Simulation summary

Calculations on AlHF2 adsorbed on Al/Ru-terminated RuAl(110) with rev-vdW-DF2 (remark: this method missed its lab check on binding energies) yield a harmonic-oscillator adsorption free energy at 10 Pa, 200 °C of -1.43 eV, a harmonic-oscillator adsorption free energy at 10 Pa, 300 °C of -1.17 eV and a harmonic-oscillator adsorption free energy at 10 Pa, 400 °C of -0.92 eV.

Calculations on SiH3OC(CH3)(CHC(CH3)(O)) adsorbed on Ni/Si-terminated NiSi(010) (axes b < a < c) with rev-vdW-DF2 (remark: this method missed its lab check on binding energies; a lower, chelated state may have been missed) yield a harmonic-oscillator adsorption free energy at 10 Pa, 200 °C of -1.47 eV, a harmonic-oscillator adsorption free energy at 10 Pa, 300 °C of -1.11 eV and a harmonic-oscillator adsorption free energy at 10 Pa, 400 °C of -0.76 eV.